{"compound": "GaBP2", "space_group": "P3m1", "system": "-1.5% biaxial strain in the (0001) plane", "method": "PBEsol", "E_strain [meV per atom]": 5.581, "average in-plane normal stress (+ tensile, − compressive) [GPa]": -3.967}
{"compound": "Cd₂ZnSeTe₂", "space_group": "Cm", "method": "LDA+U", "computed VBM–CBM gap [eV]": 0.49}
{"compound": "Bi₂Sb₂STe₅", "space_group": "R3m", "method": "r2SCAN+rVV10", "computed smallest valence-to-conduction band gap at the same k-point [eV]": 0.529}
{"compound": "PdAlTe₄", "space_group": "C2/m", "method": "optB88-vdW", "average DOS within approximately ±0.2 eV of the Fermi level [states/eV per atom]": 0.503}
{"compound": "Hf₂CrN₃", "space_group": "Immm", "method": "r2SCAN", "a [angstrom]": 3.125, "b-axis length [angstrom]": 4.481, "lattice parameter c [angstrom]": 9.360, "density ρ [g/cm3]": 11.43, "nearest-neighbor distance averaged over all atoms [angstrom]": 2.173}
{"compound": "BaLaTe₂", "space_group": "R-3m", "method": "HSE06", "remark": "without LO-TO splitting", "highest phonon wavenumber at q = 0 (without LO–TO splitting) [1/cm]": 138}
{"compound": "PtSnSeS₂", "space_group": "C2/m", "method": "r2SCAN+rVV10", "density ρ [g/cm3]": 6.169, "nearest-neighbor distance averaged over all atoms [angstrom]": 2.388, "a [angstrom]": 15.10, "b-axis length [angstrom]": 3.640, "lattice parameter c [angstrom]": 9.597, "lattice angle β of the conventional cell [°]": 111.1}
{"compound": "Mg₂Pd₃Sb", "space_group": "P-3m1", "method": "r2SCAN", "average DOS within approximately ±0.2 eV of the Fermi level [states/eV per atom]": 0.348, "intraband plasma frequency ωp (isotropic average) [eV]": 5.899, "intraband plasma frequency ωp (E ∥ ab) [eV]": 5.912, "ωp ∥ c [eV]": 5.872, "(ρλ)_avg over directions [10⁻¹⁶ Ω m²]": 11.94, "(ρλ)_ab [10⁻¹⁶ Ω m²]": 11.45}
{"compound": "3R-AgGaO₂", "system": "applied [11-20]–[0001] shear of +1.5%", "method": "r2SCAN", "lowest zone-center optical phonon frequency (negative if imaginary) [1/cm]": 80.17}
{"compound": "MgSnO3", "space_group": "P21/m", "system": "-2.4% uniaxial strain along [010]", "method": "optB88-vdW", "lowest zone-center optical phonon frequency (negative if imaginary) [1/cm]": 85.79}
{"compound": "BaLaAu₂Sn₂", "space_group": "P-3m1", "system": "ε = +1.5% along [0001], all other strain components zero", "method": "PBEsol", "computed VBM–CBM gap [eV]": 0.00}
{"compound": "HfNiP", "space_group": "P-6m2", "method": "r2SCAN", "E_form [eV/atom]": -1.17}
{"compound": "Y₂Zn₂AsSbO₂", "space_group": "P4mm", "system": "lattice fixed to that of La₂Zn₂AsSbO₂", "method": "LDA", "computed smallest valence-to-conduction band gap at the same k-point [eV]": 0.406}
{"compound": "Sr3CaSiGeO8", "space_group": "C2", "method": "PBEsol", "⟨ε∞⟩": 3.230, "long-wavelength index of refraction (isotropic average)": 1.797}
{"compound": "InSbO3", "space_group": "R3m", "method": "PBEsol", "static k value": 9.9}
{"compound": "MgZnIn4O8", "space_group": "F-43m", "system": "-2.25% uniaxial strain along [111]", "method": "HSE06", "computed smallest valence-to-conduction band gap at the same k-point [eV]": 3.262}
{"compound": "MgSi", "space_group": "P2₁/m", "method": "PBEsol", "room-temperature resistivity [μΩ cm]": 17.8}
{"compound": "Nb₃Mo₃RuCu", "space_group": "Pmm2", "method": "HSE06", "mean atomic volume [A^3/atom]": 15.7}
{"compound": "MgPt6Ag", "space_group": "Fm-3m", "method": "EAM (force field)", "aggregate compressional wave velocity VP [km/s]": 4.255, "shear sound speed (polycrystalline) [km/s]": 1.835, "ΘD (elastic) [K]": 248.5}
{"compound": "BaSr₃Ni₄Si₄", "space_group": "I4mm", "method": "r2SCAN", "E_form [eV/atom]": -0.52}
{"compound": "baddeleyite-type NbNO", "system": "biaxially strained by +0.5% in the (010) plane", "method": "r2SCAN", "d_max from N to its first coordination shell [angstrom]": 2.214, "(010) out-of-plane strain [%]": -0.326}
{"compound": "ScHfTaO₆", "space_group": "P4₂nm", "system": "under uniaxial strain of +4.5% in the [100] direction", "method": "PBEsol", "static k value": 35.1}
{"compound": "NaAlS₂", "space_group": "R3m", "method": "PET-OMat-S (machine-learned potential)", "mean atomic volume [A^3/atom]": 18.4}
{"compound": "MgSnBr₆", "space_group": "R-3", "system": "ε_biax = +3% in the (0001) plane, all other strains zero", "method": "r2SCAN", "lowest zone-center optical phonon frequency (negative if imaginary) [1/cm]": 53.40, "⟨ε∞⟩": 4.314, "long-wavelength index of refraction (isotropic average)": 2.077}